HSE12 gives a (10-10) film of MoVSi (≈12-Å-thick layer with the outermost V substituted by Zr, indices in the ordered crystal's lattice basis) a calculated E_gap of 0.00 eV.

HISS predicts that Bi2Ni(001) in Pa-3 (9.7-Å-thick slab) has a calculated E_gap of 0.00 eV.